First-principles data

SiMe2(NMe2)2 adsorbed on bare monoclinic ZrO2(-111), molecular adsorbate, areal density 0.75 nm⁻² / ωB97M-V//r2SCAN+rVV10 (remark: not checked against measurements) / adsorption energy E_ads (negative = exothermic) -2.05 eV
N2 on bare CoSi2(111) terminated by a Si-Co-Si trilayer, molecular adsorbate, areal density 0.91 nm⁻² / r2SCAN+rVV10 (remark: not checked against measurements) / adsorption energy E_ads (negative = exothermic) -0.44 eV
hexafluorobutadiene adsorbed on hydroxylated α-Al2O3(0001), with 15.3 bridging OH per nm², molecular adsorbate, areal density 0.73 nm⁻² / ωB97M-V//r2SCAN+rVV10 (remark: not checked against measurements) / adsorption energy E_ads (negative = exothermic) -0.67 eV
atomic Zn adsorbate/Cu(111) system / rev-vdW-DF2 (remark: this method missed its lab check) / E_ads (negative if bound) -1.09 eV / formation energy with solid elemental Zn as reference 0.01 eV
CHF3 adsorbate on a bare m-HfO2(-111) slab, molecular adsorbate, areal density 0.76 nm⁻² / HSE06-D3//r2SCAN+rVV10 (remark: not checked against measurements) / adsorption energy E_ads (negative = exothermic) -0.61 eV
NbCp(CO)4 adsorbed on Si-terminated NbSi2(10-12) precovered with 15.6 Nb per nm², supercell area of 2.05 nm² / RPBE//rev-vdW-DF2 (remark: the same calculation in rev-vdW-DF2 missed its lab check on clean surfaces; the surface itself rearranges; it may split as it lands) / E_ads (negative if bound) -5.83 eV
cyclo[C(CH2CH3)CH2CH2CH2CH2CH] adsorbed on Ru(10-11) / r2SCAN+rVV10//rev-vdW-DF2 (remark: the same calculation in rev-vdW-DF2 missed its lab check) / E_ads (negative if bound) -2.01 eV / reaction energy of formation from gaseous CH4 and gaseous H2 5.18 eV
Hf(NMe2)4 adsorbed on Si0.5Ge0.5(100)-(2×1), with one H on each dimer atom, molecular adsorbate, areal density 0.82 nm⁻² / RPA+rSE@PBEsol//r2SCAN+rVV10 (remark: not checked against measurements; one random arrangement of the alloy) / adsorption energy E_ads (negative = exothermic) -0.68 eV
adsorbed TiF4 on the Al-terminated γ-TiAl(110) surface / optB88-vdW//rev-vdW-DF2 (remark: the same calculation in rev-vdW-DF2 missed its lab check) / E_ads (negative if bound) -2.66 eV / formation energy relative to Ti(s), HF(g) and H2(g) -8.64 eV
TiCpCl3 adsorbed on Al-terminated Al3Ti(110) / r2SCAN+rVV10//rev-vdW-DF2 (remark: the same calculation in rev-vdW-DF2 missed its lab check; may include the slab's own magnetism) / E_ads (negative if bound) -1.12 eV / formation energy (reference phases: Ti(s), CH4(g), HCl(g), H2(g)) 0.45 eV
EtOH adsorbed on α-cristobalite SiO2(101) with 2.4 OSiMe3 and 2.4 OH per nm², molecular adsorbate, areal density 0.61 nm⁻² / CCSD(T)-corrected RPA+rSE//r2SCAN+rVV10 (remark: not checked against measurements; one of several forms of this termination) / adsorption energy E_ads (negative = exothermic) -0.73 eV
C2H4 adsorbed on bare Mo(110), coverage 0.89 per nm², intact / vdW-DF2 (remark: the same calculation in r2SCAN+rVV10 missed its lab check; at best metastable, as a reacted form is lower in r2SCAN+rVV10) / adsorption energy E_ads (negative = exothermic) -0.73 eV
CH4_ads on rhodium (111) / r2SCAN+rVV10//rev-vdW-DF2 (remark: the same calculation in rev-vdW-DF2 missed its lab check; the slab's lower magnetic state isn't used) / E_ads (negative if bound) -0.21 eV
SiH3(NEt2) adsorbed on hydroxylated anatase TiO2(001), with 4.7 terminal OH per nm², coverage 0.78 per nm², intact / RPBE-D3//r2SCAN+rVV10 (remark: not checked against measurements; the real surface's reconstruction is left out; at best metastable, as a reacted form is lower in r2SCAN+rVV10) / adsorption energy E_ads (negative = exothermic) -0.45 eV
aniline adsorbed on bare β-Mo2N(001), molecular adsorbate, areal density 0.69 nm⁻² / r2SCAN+rVV10 (remark: this method missed its lab check; the surface is metastable, as it has a lower form) / adsorption energy E_ads (negative = exothermic) -2.67 eV
C2H6 adsorbate on the N/Ti-terminated TiN(100) facet / rev-vdW-DF2 (remark: this method missed its lab check) / E_ads (negative if bound) -0.26 eV / reaction energy of formation from gaseous CH4 and gaseous H2 0.46 eV
NH3 on the GaN(0001) surface with three F atoms per four top-layer Ga, molecular adsorbate, areal density 0.95 nm⁻² / rev-vdW-DF2//r2SCAN+rVV10 (remark: not checked against measurements; the slab has an unscreened polarization field; a bond of the surface opens) / adsorption energy E_ads (negative = exothermic) -2.34 eV
NO adsorbed on Al/Ni-terminated NiAl(110) / optB88-vdW//rev-vdW-DF2 (remark: the same calculation in rev-vdW-DF2 missed its lab check) / E_ads (negative if bound) -2.07 eV / formation energy referenced to gas-phase NH3, H2O and H2 2.03 eV
CH3C(CH2)CH3_ads on iridium (111) / RPBE//rev-vdW-DF2 (remark: the same calculation in rev-vdW-DF2 missed its lab check) / E_ads (negative if bound) -0.03 eV / reaction energy of formation from gaseous CH4 and gaseous H2 3.65 eV
Si3H8* on Si-terminated NiSi2(111) / optB88-vdW//rev-vdW-DF2 (remark: the same calculation in rev-vdW-DF2 missed its lab check) / E_ads (negative if bound) -0.64 eV / reaction energy of formation from gaseous SiH4 and gaseous H2 -0.44 eV
Pt(MeCp)Me3 adsorbed on 4H-SiC(0001), with one OH on each top Si atom, molecular adsorbate, areal density 1.02 nm⁻² / rev-vdW-DF2//r2SCAN+rVV10 (remark: not checked against measurements; an idealized termination) / adsorption energy E_ads (negative = exothermic) -0.53 eV
dicobalt hexacarbonyl tert-butylacetylene adsorbed on bare bixbyite In2O3(111), molecular adsorbate, areal density 0.56 nm⁻² / r2SCAN+rVV10 (remark: not checked against measurements; at best metastable, as a reacted form is lower in r2SCAN+rVV10; a bond of the surface opens) / adsorption energy E_ads (negative = exothermic) -1.77 eV
GaMe3 adsorbed on a free monolayer of WS2, molecular adsorbate, areal density 0.72 nm⁻² / rev-vdW-DF2//r2SCAN+rVV10 (remark: not checked against measurements) / adsorption energy E_ads (negative = exothermic) -0.46 eV
HfI4/RuO2(110), clean surface, molecular adsorbate, areal density 0.85 nm⁻² / vdW-DF2 (remark: the same calculation in r2SCAN+rVV10 missed its lab check; at best metastable, as a reacted form is lower in r2SCAN+rVV10) / adsorption energy E_ads (negative = exothermic) -3.20 eV